- RhI3 (C2/m): r²SCAN+rVV10 total magnetic moment per atom 0.0 Bohr magnetons per atom
- Ni$_5$NaAs$_3$ (#63): r2SCAN total magnetic moment per atom 0.0 Bohr magnetons per atom
- CrB-type YbSi: r2SCAN total magnetic moment per atom 0.0 Bohr magnetons per atom
- zinc chromate (#63): r2SCAN total magnetic moment per atom 0.0 Bohr magnetons per atom
- α-tin monosulfide (#62): optB86b-vdW total magnetic moment per atom 0.0 Bohr magnetons per atom
- CrNi6In (P4/mmm): r2SCAN (remark: the magnetic order is undecided) total magnetic moment per atom 0.2 Bohr magnetons per atom
- TiSc$_3$Mg$_2$S$_8$ (#166): r2SCAN (remark: the magnetic order is undecided) total magnetic moment per atom 0.1 Bohr magnetons per atom
- WLuN$_3$ (#161): r2SCAN total magnetic moment per atom 0.0 Bohr magnetons per atom
- Au$_2$CdGeTe$_2$S$_2$ (#5): r²SCAN+rVV10 total magnetic moment per atom 0.0 Bohr magnetons per atom
- ordered GaTe$_{0.25}$Se$_{0.75}$ (#8): r²SCAN+rVV10 total magnetic moment per atom 0.0 Bohr magnetons per atom
- Ti$_5$InN$_4$ (#194): r2SCAN (remark: the magnetic order is undecided) total magnetic moment per atom 0.1 Bohr magnetons per atom
- Mg3MnO4 (I4/mmm): r²SCAN+U total magnetic moment per atom 0.0 Bohr magnetons per atom
- Ti$_{15}$Sr$_4$Ba$_{12}$GeO$_{48}$ (#8): r²SCANh total magnetic moment per atom 0.0 Bohr magnetons per atom
- MoV$_7$Sr$_{16}$O$_{32}$ (#12): HSEsol (remark: the magnetic order is undecided) total magnetic moment per atom 0.2 Bohr magnetons per atom
- ReCd$_8$Hg$_7$Te$_8$S$_8$ (#1): r²SCAN+rVV10 total magnetic moment per atom 0.0 Bohr magnetons per atom
- Ti3P (Cmcm): r2SCAN total magnetic moment per atom 0.0 Bohr magnetons per atom
- Al$_3$Sm$_5$BaSi$_9$ON$_{20}$ (#1): r2SCAN (remark: 4f moments left out) total magnetic moment per atom 0.0 Bohr magnetons per atom
- thortveitite-type magnesium pyroarsenate: HSE06 total magnetic moment per atom 0.0 Bohr magnetons per atom
- V2C (P-3m1): r2SCAN total magnetic moment per atom 0.0 Bohr magnetons per atom
- Sb$_4$Se$_3$ (#166): r²SCAN+D4 total magnetic moment per atom 0.0 Bohr magnetons per atom
- In$_3$Au$_2$Ca$_3$ (#189): r2SCAN total magnetic moment per atom 0.0 Bohr magnetons per atom
- InKTe$_2$ (#140): r2SCAN total magnetic moment per atom 0.0 Bohr magnetons per atom
- Na2SrO2 (P-3m1): r²SCAN+rVV10 total magnetic moment per atom 0.0 Bohr magnetons per atom
- erbium iridium boride ErIr₃B₂ (P6/mmm, hexagonal): r2SCAN (remark: 4f moments left out) total magnetic moment per atom 0.0 Bohr magnetons per atom